{"formula": "Zr4NiAg", "sg": "P4/mcc", "xc": "r2SCAN meta-GGA", "a-axis length [Å]": 6.675, "c-axis length [Å]": 5.350, "D_calc [g/cm³]": 7.404, "mean nearest-neighbour distance [Å]": 2.720, "minimum nearest-neighbour distance [Å]": 2.675}
{"formula": "Cu2CdSiS4", "sg": "Pmn2_1, orthorhombic", "case": "selenium-for-silicon substitution, 1 in every 4 substituted", "xc": "HSE06 hybrid DFT", "a-axis length [Å]": 7.661, "length of lattice vector b [Å]": 6.574, "c-axis length [Å]": 6.329, "⟨d⟩ from the doped site to its 4 NNs [Å]": 2.406, "change in average atomic volume [%]": 2.218}
{"formula": "TiIr2Al8", "sg": "Immm, orthorhombic", "xc": "r2SCAN meta-GGA", "a-axis length [Å]": 3.930, "length of lattice vector b [Å]": 7.547, "c-axis length [Å]": 11.37}
{"formula": "SrCa3Zn2", "sg": "P4/mmm, tetragonal", "xc": "r2SCAN meta-GGA", "a-axis length [Å]": 3.756, "c-axis length [Å]": 13.62, "D_calc [g/cm³]": 2.927, "mean nearest-neighbour distance [Å]": 3.281, "minimum nearest-neighbour distance [Å]": 3.180}